Simulation summary

[HISS] regular In atom (as a self-trapping site) near the interface of amorphous HfO2 on amorphous In3GaZn2O8, 6.2 Å into the amorphous In3GaZn2O8 from interface 2, at a site bonded to 4 O, Fermi level at the VBM of amorphous In3GaZn2O8 (remark: one site in one model; not checked against measurements): formation energy from the neutral site as built (charge 0) = 0.00 eV